Calculated properties

With PW6B95-D3(BJ)//ωB97X-D3(BJ), we obtain for the pre-addition complex of WOF4 with CH3OH en route to W(CH3O)(OH)F4 in the gas phase (calculated as a singlet) (remark: not checked against measurements) a relative enthalpy ΔH at 298 K (isolated reactants taken as zero) of -41.9 kJ/mol.
With PBE0-D3(BJ)//ωB97X-D3(BJ), we obtain for the ScCl3···SiH4 precursor complex on the gas-phase silylation pathway to Sc(SiH3)Cl2 + HCl (calculated as a singlet) (remark: not checked against measurements) a relative enthalpy ΔH at 298 K (isolated reactants taken as zero) of -40.8 kJ/mol.
Calculations on the pre-reaction complex of the gas-phase reaction HfCl4 + Si(OCH3)(OSiH3)3 → Hf(CH3O)Cl3 + SiCl(OSiH3)3 (singlet; second reactant: a molecular model of a methoxy group; surface modeled: silica) with r²SCAN-D4//ωB97X-D3(BJ) (remark: not checked against measurements) yield a relative enthalpy ΔH at 298 K (isolated reactants taken as zero) of -83.0 kJ/mol.
With ωB97M-V//ωB97X-D3(BJ), we obtain for the gas-phase association complex of HfCl4 and Si(NH2)4 preceding formation of Hf(NHSi(NH2)3)Cl3 with loss of HCl (singlet; second reactant: a molecular model of an amino group; surface modeled: silicon nitride) (remark: not checked against measurements) a relative enthalpy ΔH at 298 K (isolated reactants taken as zero) of -161.9 kJ/mol.
With ωB97M-V//ωB97X-D3(BJ), we obtain for the reactant complex of the gas-phase abstraction Ru(PhEt)(chd) + CH3 → Ru(cyclo[C(CHCH3)CHCHCHCHCH])(chd) + CH4 (doublet; PhEt: ethylbenzene, chd: 1,3-cyclohexadiene) (remark: not checked against measurements) a relative enthalpy ΔH at 298 K (isolated reactants taken as zero) of -3.4 kJ/mol.
Calculations on the reactant complex of the gas-phase abstraction TaH3Cp2 + H → TaH2Cp2 + H2 (2S+1 = 2) with ωB97M-V//ωB97X-D3(BJ) (remark: not checked against measurements; strong spin-orbit coupling is left out) yield a relative enthalpy ΔH at 298 K (isolated reactants taken as zero) of 1.0 kJ/mol.
Calculations on the gas-phase association complex of MoF6 and cyclo-(NHSiH2NHSiH2) preceding formation of Mo(NHSiH2NHSiH2F)F5 (singlet; second reactant: a molecular model of a silazane ring of two Si; surface modeled: silicon nitride) with r²SCAN-D4//ωB97X-D3(BJ) (remark: not checked against measurements; a structure keeps a stray imaginary mode) yield a relative enthalpy ΔH at 298 K (isolated reactants taken as zero) of -32.8 kJ/mol.
With PW6B95-D3(BJ)//ωB97X-D3(BJ), we obtain for the Ru(CO)3···CH3CH2I precursor complex on the gas-phase oxidative-addition pathway to Ru(C2H5)I(CO)3 (calculated as a singlet) (remark: not checked against measurements) a relative enthalpy ΔH at 298 K (isolated reactants taken as zero) of -113.7 kJ/mol.
With PBE0-D3(BJ)//ωB97X-D3(BJ), we obtain for the pre-reaction complex of the gas-phase ligand exchange MoOCl3 + AlH3 → MoH(O)Cl2 + AlH2Cl (2S+1 = 2) (remark: not checked against measurements) a relative enthalpy ΔH at 298 K (isolated reactants taken as zero) of -126.8 kJ/mol.
Calculations on the product complex of the gas-phase silylation MoO2(acac)2 + SiH4 → MoO2(SiH3)(acac) + Hacac (singlet; Hacac: acetylacetone (enol), acac: acetylacetonate) with PBE0-D3(BJ)//ωB97X-D3(BJ) (remark: not checked against measurements) yield a relative enthalpy ΔH at 298 K (isolated reactants taken as zero) of 36.3 kJ/mol.
Calculations on the reactant complex of the gas-phase ligand exchange MoO2I2 + AlH3 → MoH(O)2I + AlH2I (singlet) with PW6B95-D3(BJ)//ωB97X-D3(BJ) (remark: not checked against measurements) yield a relative enthalpy ΔH at 298 K (isolated reactants taken as zero) of -91.8 kJ/mol.
With ωB97M-V//ωB97X-D3(BJ), we obtain for the complex of PtHF5 with BH2F formed when PtF6 and BH3 exchange ligands in the gas phase (triplet multiplicity) (remark: not checked against measurements; strong spin-orbit coupling is left out) a relative enthalpy ΔH at 298 K (isolated reactants taken as zero) of -304.6 kJ/mol.
With ωB97M-V//ωB97X-D3(BJ), we obtain for the product complex of the gas-phase ligand exchange IrF6 + SiCl4 → IrClF5 + SiCl3F (quartet) (remark: not checked against measurements; strong spin-orbit coupling is left out) a relative enthalpy ΔH at 298 K (isolated reactants taken as zero) of -90.1 kJ/mol.
Calculations on an intermediate of the gas-phase insertion Ti(N(CH3)2)2Cl2 + SiH2 → Ti(N(CH3)2)2(SiH2Cl)Cl (singlet, with both the old and the new bonds, off the path) with r²SCAN-D4//ωB97X-D3(BJ) (remark: not checked against measurements) yield a relative enthalpy ΔH at 298 K (isolated reactants taken as zero) of -111.8 kJ/mol.
With ωB97M-V//ωB97X-D3(BJ), we obtain for the pre-reaction complex of the gas-phase ligand exchange TaCl5 + SiH(CH3)3 → TaHCl4 + SiCl(CH3)3 (calculated as a singlet) (remark: not checked against measurements) a relative enthalpy ΔH at 298 K (isolated reactants taken as zero) of -46.1 kJ/mol.
Calculations on the reactant complex of the gas-phase ligand exchange Ir(acac)(CO)2 + Al(CH3)2Cl → IrCl(CO)2 + Al(acac)(CH3)2 (singlet; acac: acetylacetonate) with r²SCAN-D4//ωB97X-D3(BJ) (remark: not checked against measurements) yield a relative enthalpy ΔH at 298 K (isolated reactants taken as zero) of -58.6 kJ/mol.
With PBE0-D3(BJ)//ωB97X-D3(BJ), we obtain for the MoOF3···HF complex in the exit channel of the gas-phase abstraction reaction between MoOF4 and atomic hydrogen (2S+1 = 2) (remark: not checked against measurements) a relative enthalpy ΔH at 298 K (isolated reactants taken as zero) of -178.2 kJ/mol.
Calculations on the reactant complex of the gas-phase ligand exchange InCl3 + Al(C2H5)3 → In(C2H5)Cl2 + Al(C2H5)2Cl (singlet) with PW6B95-D3(BJ)//ωB97X-D3(BJ) (remark: not checked against measurements) yield a relative enthalpy ΔH at 298 K (isolated reactants taken as zero) of -59.2 kJ/mol.
With PBE0-D3(BJ)//ωB97X-D3(BJ), we obtain for the reactant complex of the gas-phase reaction MoH2Cp2 + SiF(OSiH3)3 → MoHCp2F + SiH(OSiH3)3 (singlet; second reactant: a molecular model of a fluoride; surface modeled: silica) (remark: not checked against measurements) a relative enthalpy ΔH at 298 K (isolated reactants taken as zero) of -34.2 kJ/mol.
With ωB97M-V//ωB97X-D3(BJ), we obtain for the reactant-side complex along the gas-phase abstraction path from Ga(C2H5)3 + OH to Ga(CH3CH)(C2H5)2 + H2O (2S+1 = 2) (remark: not checked against measurements) a relative enthalpy ΔH at 298 K (isolated reactants taken as zero) of -190.4 kJ/mol.
Calculations on the reactant complex of the gas-phase reaction Ru(C2H5)Cp(CO)2 + SiCl(OSiH3)3 → RuCpCl(CO)2 + Si(OSiH3)3(CH2CH3) (singlet; second reactant: a molecular model of a chloride; surface modeled: silica) with r²SCAN-D4//ωB97X-D3(BJ) (remark: not checked against measurements) yield a relative enthalpy ΔH at 298 K (isolated reactants taken as zero) of -21.2 kJ/mol.
With PW6B95-D3(BJ)//ωB97X-D3(BJ), we obtain for the reactant-side complex along the gas-phase abstraction path from NbCl5 + CH3 to NbCl4 + CH3Cl (2S+1 = 2) (remark: not checked against measurements) a relative enthalpy ΔH at 298 K (isolated reactants taken as zero) of -25.0 kJ/mol.
With PBE0-D3(BJ)//ωB97X-D3(BJ), we obtain for the complex of Ir(CH3)F5 with Al(CH3)2F formed when IrF6 and Al(CH3)3 exchange ligands in the gas phase (on the quartet potential energy surface) (remark: not checked against measurements; strong spin-orbit coupling is left out) a relative enthalpy ΔH at 298 K (isolated reactants taken as zero) of -470.3 kJ/mol.
With PW6B95-D3(BJ)//ωB97X-D3(BJ), we obtain for the reactant complex of the gas-phase protolysis Cu(Me-amd) + HCl → CuCl + HMe-amd (singlet; HMe-amd: N,N'-dimethylacetamidine, Me-amd: N,N'-dimethylacetamidinate) (remark: not checked against measurements) a relative enthalpy ΔH at 298 K (isolated reactants taken as zero) of -54.2 kJ/mol.
Calculations on the RhCl(PF3)2···CH3OH precursor complex on the gas-phase oxidative-addition pathway to RhH(CH3O)Cl(PF3)2 (calculated as a singlet) with ωB97M-V//ωB97X-D3(BJ) (remark: not checked against measurements) yield a relative enthalpy ΔH at 298 K (isolated reactants taken as zero) of -114.4 kJ/mol.
With PBE0-D3(BJ)//ωB97X-D3(BJ), we obtain for the gas-phase reactant complex for MoO2Br2 + Si(OH)(CH3)(OSiH3)2 → MoO(OSi(CH3)(OSiH3)2)(OH)Br2 (singlet; second reactant: a molecular model of a silanol beside a methyl; surface modeled: a low-k organosilicate) (remark: not checked against measurements) a relative enthalpy ΔH at 298 K (isolated reactants taken as zero) of -42.7 kJ/mol.
Calculations on the reactant complex of the gas-phase oxidative addition Ir(acac)(CO) + H2 → IrH2(acac)(CO) (singlet; acac: acetylacetonate) with PW6B95-D3(BJ)//ωB97X-D3(BJ) (remark: not checked against measurements) yield a relative enthalpy ΔH at 298 K (isolated reactants taken as zero) of -1.9 kJ/mol.
With r²SCAN-D4//ωB97X-D3(BJ), we obtain for the product complex of the gas-phase ligand exchange AlF3 + SiCl4 → AlClF2 + SiCl3F (singlet) (remark: not checked against measurements) a relative enthalpy ΔH at 298 K (isolated reactants taken as zero) of -84.3 kJ/mol.
Calculations on the product complex (PC) for the abstraction WCl5(g) + SiH3(g) → WCl4(g) + SiH3Cl(g) (triplet multiplicity) with r²SCAN-D4//ωB97X-D3(BJ) (remark: not checked against measurements; strong spin-orbit coupling is left out) yield a relative enthalpy ΔH at 298 K (isolated reactants taken as zero) of -191.8 kJ/mol.
Calculations on the RhCl(CO)···NH3 precursor complex on the gas-phase oxidative-addition pathway to RhH(NH2)Cl(CO) (triplet multiplicity) with r²SCAN-D4//ωB97X-D3(BJ) (remark: not checked against measurements) yield a relative enthalpy ΔH at 298 K (isolated reactants taken as zero) of -97.7 kJ/mol.
Calculations on the product complex of the gas-phase ligand exchange NiCl2 + AlH3 → NiHCl + AlH2Cl (triplet) with PBE0-D3(BJ)//ωB97X-D3(BJ) (remark: not checked against measurements) yield a relative enthalpy ΔH at 298 K (isolated reactants taken as zero) of -186.3 kJ/mol.
With PBE0-D3(BJ)//ωB97X-D3(BJ), we obtain for an intermediate of the gas-phase ligand exchange ScCl3 + Al(CH3)3 → Sc(CH3)Cl2 + Al(CH3)2Cl (singlet, with both the old and the new bonds) (remark: not checked against measurements) a relative enthalpy ΔH at 298 K (isolated reactants taken as zero) of -146.6 kJ/mol.